First-principles data

YMg3N3 (space group R-3) | r2SCAN | calculated density: 3.62 g/cc | energy relative to competing phases: 171 meV/atom | atomisation energy per atom: 4.42 eV/atom
SrGe4 (space group P-3m1) | r2SCAN+rVV10 | calculated density: 5.21 g/cc | energy relative to competing phases: 22 meV/atom | atomisation energy per atom: 3.97 eV/atom | DOS(E$_F$): 0.06 per eV per atom
triclinic AuZnF$_3$ (space group P$\bar{1}$, no. 2) | r2SCAN | calculated density: 8.05 g/cc | energy relative to competing phases: 51 meV/atom | atomisation energy per atom: 3.33 eV/atom | DOS(E$_F$): 0.05 per eV per atom
tetragonal ordered Zr$_{0.5}$Ti$_{2.5}$Sb (space group P$\bar{4}$m2, no. 115) | PBEsol | calculated density: 6.68 g/cc | energy relative to competing phases: 70 meV/atom | DOS(E$_F$): 1.68 per eV per atom
monoclinic NiMgLa$_2$O$_5$ (space group C2/c, no. 15) | r2SCAN+U | calculated density: 6.39 g/cc | energy relative to competing phases: 98 meV/atom
monoclinic VRhInO$_6$ (space group P2$_1$, no. 4) | r2SCAN | calculated density: 5.53 g/cc | energy relative to competing phases: 113 meV/atom | atomisation energy per atom: 5.01 eV/atom
tetragonal AlZnCo$_6$ (space group P4/mmm, no. 123) | r2SCAN | calculated density: 8.16 g/cc | energy relative to competing phases: 54 meV/atom | atomisation energy per atom: 4.27 eV/atom | DOS(E$_F$): 0.61 per eV per atom
monoclinic WVSi$_2$ (space group Pm, no. 6) | r2SCAN | calculated density: 8.93 g/cc | energy relative to competing phases: 67 meV/atom | atomisation energy per atom: 5.86 eV/atom | DOS(E$_F$): 0.52 per eV per atom
tetragonal AlMn$_2$Ge (space group P4/mmm, no. 123) | r2SCAN | calculated density: 5.98 g/cc | energy relative to competing phases: 80 meV/atom | atomisation energy per atom: 3.64 eV/atom | DOS(E$_F$): 0.55 per eV per atom
tetragonal Cs$_2$MnGaO$_8$H$_4$ (space group I$\bar{4}$, no. 82) | r2SCAN+rVV10 | calculated density: 3.33 g/cc | energy relative to competing phases: 82 meV/atom | atomisation energy per atom: 4.01 eV/atom
rhombohedral VAg$_3$O$_4$ (space group R3m, no. 160) | r2SCAN | calculated density: 6.16 g/cc | energy relative to competing phases: 31 meV/atom
triclinic Mo$_2$SiO$_7$ (space group P1, no. 1) | r2SCAN+rVV10 | calculated density: 4.41 g/cc | energy relative to competing phases: 47 meV/atom | atomisation energy per atom: 6.04 eV/atom | DOS(E$_F$): 0.19 per eV per atom
monoclinic Sn$_2$SrSe$_5$ (space group C2/c, no. 15) | r2SCAN | calculated density: 5.23 g/cc | energy relative to competing phases: 45 meV/atom | atomisation energy per atom: 3.49 eV/atom
trigonal Bi$_3$Mg$_5$Ca (space group P$\bar{3}$m1, no. 164) | r2SCAN | calculated density: 5.06 g/cc | energy relative to competing phases: 68 meV/atom | atomisation energy per atom: 2.36 eV/atom | DOS(E$_F$): 0.20 per eV per atom
tetragonal NiNb$_2$Ba (space group P4/nmm, no. 129) | r2SCAN | calculated density: 7.15 g/cc | energy relative to competing phases: 247 meV/atom | atomisation energy per atom: 4.77 eV/atom | DOS(E$_F$): 1.01 per eV per atom
triclinic TiSi$_2$O$_5$ (space group P1, no. 1) | r2SCAN | calculated density: 2.89 g/cc | energy relative to competing phases: 71 meV/atom | atomisation energy per atom: 6.44 eV/atom | DOS(E$_F$): 0.03 per eV per atom
rhombohedral RhGaFe$_2$Mn$_7$Mg$_{11}$Ge$_8$O$_{40}$ (space group R3m, no. 160) | r2SCAN+U | calculated density: 4.86 g/cc | energy relative to competing phases: 26 meV/atom
La6NbNi (space group Pmma) | r2SCAN | calculated density: 6.30 g/cc | energy relative to competing phases: 160 meV/atom | atomisation energy per atom: 4.26 eV/atom | DOS(E$_F$): 0.94 per eV per atom
orthorhombic CrNdO$_3$ (space group Pnma, no. 62) | r2SCAN | calculated density: 7.05 g/cc | energy relative to competing phases: -116 meV/atom [observed: density 7.088 g/cm³ (perovskite, from unit-cell volume)]
InTi3N3 (space group P63/mmc) | r2SCAN | calculated density: 6.29 g/cc | energy relative to competing phases: 296 meV/atom | atomisation energy per atom: 5.77 eV/atom | DOS(E$_F$): 0.44 per eV per atom
triclinic WY$_2$BaTe$_6$ (space group P$\bar{1}$, no. 2) | r2SCAN | calculated density: 5.97 g/cc | energy relative to competing phases: 89 meV/atom | atomisation energy per atom: 4.43 eV/atom
monoclinic Al$_2$NbC$_3$ (space group P2$_1$/c, no. 14) | r2SCAN+rVV10 | calculated density: 4.34 g/cc | energy relative to competing phases: 292 meV/atom | atomisation energy per atom: 6.29 eV/atom | DOS(E$_F$): 0.20 per eV per atom
rhombohedral Ru$_3$CoY$_2$ (space group R$\bar{3}$m, no. 166) | r2SCAN | calculated density: 8.72 g/cc | energy relative to competing phases: 12 meV/atom | atomisation energy per atom: 5.57 eV/atom | DOS(E$_F$): 0.66 per eV per atom
tetragonal Be$_{12}$V (space group I4/mmm, no. 139) | r2SCAN | calculated density: 2.45 g/cc | energy relative to competing phases: -13 meV/atom | atomisation energy per atom: 3.98 eV/atom | DOS(E$_F$): 0.14 per eV per atom [observed: density 2.39 g/cm³ (298 K)]
orthorhombic AgBaCl$_4$ (space group Cmc2$_1$, no. 36) | r2SCAN+rVV10 | calculated density: 4.12 g/cc | energy relative to competing phases: 34 meV/atom | atomisation energy per atom: 3.52 eV/atom | DOS(E$_F$): 0.29 per eV per atom
aragonite CaCO$_3$ | r2SCAN | calculated density: 2.97 g/cc | energy relative to competing phases: -223 meV/atom | atomisation energy per atom: 6.08 eV/atom [observed: density 2.95 g/cm³ (aragonite); CaCO3 (R-3c): cohesive energy 2849.3 kJ/mol, or 5.9062 eV per atom (298.15 K, enthalpy of atomisation at 298 K)]
trigonal InMg$_3$N$_3$ (space group P$\bar{3}$1m, no. 162) | r2SCAN | calculated density: 4.28 g/cc | energy relative to competing phases: 261 meV/atom | atomisation energy per atom: 3.55 eV/atom
orthorhombic NbAlO$_3$ (space group Pmn2$_1$, no. 31) | r2SCAN | calculated density: 5.29 g/cc | energy relative to competing phases: 44 meV/atom | atomisation energy per atom: 6.61 eV/atom
tetragonal Hg$_3$AgLi$_5$Sb$_4$ (space group P$\bar{4}$m2, no. 115) | r2SCAN+rVV10 | calculated density: 7.12 g/cc | energy relative to competing phases: 16 meV/atom | atomisation energy per atom: 2.26 eV/atom | DOS(E$_F$): 0.06 per eV per atom
tetragonal Ag$_3$Sb (space group I4/mmm, no. 139) | r2SCAN+rVV10 | calculated density: 9.68 g/cc | atomisation energy per atom: 3.02 eV/atom | DOS(E$_F$): 0.33 per eV per atom [observed: Ag3Sb (dyscrasite): density 9.74 g/cm³]
orthorhombic Y$_2$Ge$_3$N$_4$ (space group Pma2, no. 28) | r2SCAN | calculated density: 5.59 g/cc | energy relative to competing phases: 146 meV/atom | atomisation energy per atom: 5.12 eV/atom | DOS(E$_F$): 0.04 per eV per atom
tetragonal Fe$_2$CN (space group P$\bar{4}$2m, no. 111) | r2SCAN | calculated density: 5.35 g/cc | energy relative to competing phases: 731 meV/atom | atomisation energy per atom: 4.79 eV/atom | DOS(E$_F$): 0.16 per eV per atom